First-principles data

Ge$_2$La$_2$RhRu (P$\bar{4}$m2) by r²SCAN -> bulk modulus K 73 GPa
IrPd2Al2Pb (P4/nmm) by r²SCAN -> E$_f$ -0.72 eV/atom
Bi$_2$Te$_3$ (P6$_3$mc) by r2SCAN+D4 -> crystallographic density D$_x$ 7.47 g/cc, decomposition energy (negative if stable) -63 meV/atom [measured: Bi2Te3 (tetradymite, R-3m): density 7.7 g/cm³]
rock-salt MnN (Fm-3m) by r²SCAN -> tensile modulus 318 GPa
Be$_2$Se$_3$Zn (Imm2) by r2SCAN+rVV10 -> crystallographic density D$_x$ 4.74 g/cc, decomposition energy (negative if stable) 13 meV/atom, cohesive energy of the solid 3.82 eV/atom
LiSn4Se8 (F-43m), (100) surface by r²SCAN -> surface energy σ 0.25 J/m2
NiSnF6 (R-3) by HSE -> calculated smallest direct gap 5.37 eV
CoAlGe (Pnma) by r²SCAN -> crystallographic density D$_x$ 6.18 g/cc, decomposition energy (negative if stable) 133 meV/atom, cohesive energy of the solid 4.29 eV/atom, total density of states (TDOS) at E$_F$ 0.55 per eV per atom
Cu$_3$NaO$_4$ (Pm$\bar{3}$n) by r²SCAN -> cell volume per atom 9.9 A^3/atom
NaSrAlH2F4 (P3) by r2SCAN+rVV10 -> bulk modulus K 43 GPa
Mo$_3$Re$_2$W$_3$Zr$_4$ (R$\bar{3}$m) by r²SCAN -> bulk modulus K 224 GPa
Ca$_3$Cu$_4$N$_4$Sr (P$\bar{4}$m2), gap: HSE06, wavelength: 589, thickness: 500 by r²SCAN -> calculated Kane energy at the minimum direct band gap 0.00 eV
Al$_7$As$_{16}$Ga$_8$Tl (110) surface (I$\bar{4}$2m) by r²SCAN (remark: perhaps lowered by a distortion) -> surface energy σ 1.24 J/m2
Li2SrSn2Te4 (R-3m) by r²SCAN -> calculated energy band gap 1.46 eV
AuNbRu (001) surface (Pmma) by r²SCAN (remark: on (001), next to Au) -> r²SCAN barrier height E$_b$ for dissociative chemisorption of gaseous H$_2$O 1.73 eV, r²SCAN barrier height ΔE‡ for dissociating adsorbed H$_2$O 1.99 eV, transition-state energy E$_{TS}$ for dissociative adsorption of H$_2$O (r²SCAN) 1.73 eV, r2SCAN final-state (FS) energy of H$_2$O split into neighbouring adsorbates 1.15 eV
Mo2N (Cmcm), (001) surface, slab: large by RPBE -> energy of hydrogen adsorption with the revised Perdew–Burke–Ernzerhof (RPBE) functional -0.53 eV, energy of nitrogen adsorption with the revised Perdew–Burke–Ernzerhof (RPBE) functional -1.07 eV, RPBE adsorption energy of H relative to that of N 0.54 eV